r²SCAN+U predicts that IrMnAsO6 (P-31c, no. 163) has an enthalpy of formation of -1.40 eV per atom.

DFT-r2SCAN predicts that AuPdLa2 (P21/m, no. 11) has an enthalpy of formation of -0.86 eV per atom.

DFT-r2SCAN gives ScSe (P-6m2) an enthalpy of formation of -1.77 eV per atom.

r²SCAN+rVV10 predicts that La4P2TeS (P2/m, no. 10) has an enthalpy of formation of -2.02 eV per atom.

DFT-r2SCAN gives WTa5 (P4/mmm, no. 123) an enthalpy of formation of -0.03 eV per atom.

DFT-r2SCAN gives In2PdMg (Cmcm, no. 63) an enthalpy of formation of -0.44 eV per atom.

r²SCAN+U+rVV10 predicts that RuMnCsCl6 (P312, no. 149) has an enthalpy of formation of -1.38 eV per atom.

DFT-r2SCAN predicts that Y2CuZn7 (P-4m2) has an enthalpy of formation of -0.33 eV per atom.